Calculated properties

Within DD-r²SCANH with spin-orbit coupling, clinopyroxene ZnSiO3 (C2/c) is found to have an Eg^dir − Eg (DD-r2SCANH) of 0.15 eV.
Within DD-r²SCANH with spin-orbit coupling, LaSnSe3 (No. 14) is found to have an Eg^dir − Eg (DD-r2SCANH) of 0.20 eV.
Within DD-r²SCANH with spin-orbit coupling, SrPb2O3 (No. 62) is found to have an Eg^dir − Eg (DD-r2SCANH) of 0.37 eV.
Within DD-r²SCANH with spin-orbit coupling, CsLiCl2 (P4/nmm) is found to have an Eg^dir − Eg (DD-r2SCANH) of 0.19 eV.
YWN3 (No. 15) was studied in DD-r²SCANH with spin-orbit coupling, where its Eg^dir − Eg (DD-r2SCANH) equals 0.14 eV.
LiBiO2 (P4/nmm) was studied in DD-r²SCANH with spin-orbit coupling, where its Eg^dir − Eg (DD-r2SCANH) equals 0.00 eV.
Ba4Au7ScF32 (No. 1) was studied in DD-r²SCANH with spin-orbit coupling, where its Eg^dir − Eg (DD-r2SCANH) equals 0.02 eV.
Within DD-r²SCANH with spin-orbit coupling, wolframite-type ScNbO4 is found to have an Eg^dir − Eg (DD-r2SCANH) of 0.05 eV.
PbBi2Nb2O9 (No. 36) was studied in DD-r²SCANH with spin-orbit coupling, where its Eg^dir − Eg (DD-r2SCANH) equals 0.45 eV.
Pd4Te3Cl4 (No. 2) was studied in DD-r²SCANH with spin-orbit coupling, where its Eg^dir − Eg (DD-r2SCANH) equals 0.22 eV.
stannite Ag2ZnGeS4 was studied in DD-r²SCANH with spin-orbit coupling, where its Eg^dir − Eg (DD-r2SCANH) equals 0.00 eV.
MgZnTe2 (No. 115) was studied in DD-r²SCANH with spin-orbit coupling, where its Eg^dir − Eg (DD-r2SCANH) equals 0.00 eV.
AgAsO3 (No. 15) was studied in DD-r²SCANH with spin-orbit coupling, where its Eg^dir − Eg (DD-r2SCANH) equals 0.22 eV.
Ba5P4 (Pnma) was studied in DD-r²SCANH with spin-orbit coupling, where its Eg^dir − Eg (DD-r2SCANH) equals 0.17 eV.
Ag2CdSiTeSe3 (No. 8) was studied in DD-r²SCANH with spin-orbit coupling, where its Eg^dir − Eg (DD-r2SCANH) equals 0.00 eV.
Within DD-r²SCANH with spin-orbit coupling, chalcopyrite AgAlTe2 is found to have an Eg^dir − Eg (DD-r2SCANH) of 0.00 eV.
In2TeS2 (Cmc21) was studied in DD-r²SCANH with spin-orbit coupling, where its Eg^dir − Eg (DD-r2SCANH) equals 0.01 eV.
Within DD-r²SCANH with spin-orbit coupling, delafossite AgInO2 (R-3m) is found to have an Eg^dir − Eg (DD-r2SCANH) of 0.89 eV.
stannite-type Cu2CdSiTe4 was studied in DD-r²SCANH with spin-orbit coupling, where its Eg^dir − Eg (DD-r2SCANH) equals 0.00 eV.
Within DD-r²SCANH with spin-orbit coupling, SbPO4 (P21/m) is found to have an Eg^dir − Eg (DD-r2SCANH) of 0.39 eV.
Within DD-r²SCANH with spin-orbit coupling, AgCdAlTe3 (Cc) is found to have an Eg^dir − Eg (DD-r2SCANH) of 0.00 eV.
Within DD-r²SCANH with spin-orbit coupling, BiV3O9 (No. 20) is found to have an Eg^dir − Eg (DD-r2SCANH) of 0.07 eV.
CaYAlO4 (I4mm) was studied in DD-r²SCANH with spin-orbit coupling, where its Eg^dir − Eg (DD-r2SCANH) equals 0.60 eV.
CaCu2O4 (No. 88) was studied in DD-r²SCANH with spin-orbit coupling, where its Eg^dir − Eg (DD-r2SCANH) equals 0.05 eV.
Ag2CdSiTe4 (No. 82) was studied in DD-r²SCANH with spin-orbit coupling, where its Eg^dir − Eg (DD-r2SCANH) equals 0.00 eV.
Within DD-r²SCANH with spin-orbit coupling, Cd3O2S (Cc) is found to have an Eg^dir − Eg (DD-r2SCANH) of 0.00 eV.
Within DD-r²SCANH with spin-orbit coupling, BaCaGaF7 (No. 14) is found to have an Eg^dir − Eg (DD-r2SCANH) of 0.00 eV.
Within DD-r²SCANH with spin-orbit coupling, ZnGa2GeN4 (No. 121) is found to have an Eg^dir − Eg (DD-r2SCANH) of 0.00 eV.
Cd2ZnSe3 (Imm2) was studied in DD-r²SCANH with spin-orbit coupling, where its Eg^dir − Eg (DD-r2SCANH) equals 0.00 eV.
Within DD-r²SCANH with spin-orbit coupling, zircon-type ScAsO4 (I41/amd) is found to have an Eg^dir − Eg (DD-r2SCANH) of 0.00 eV.
Within DD-r²SCANH, forsterite (Mg2SiO4) is found to have an Eg^dir − Eg (DD-r2SCANH) of 0.00 eV.
hexagonal antiperovskite Ba3SbN was studied in DD-r²SCANH with spin-orbit coupling, where its Eg^dir − Eg (DD-r2SCANH) equals 0.00 eV.